Computed values

We ran LDA on tetragonal GaAl4P5 in I-4 (remark: doubtful: it includes the strain energy of another functional's geometry) and found that its formation energy is -0.56 eV per atom.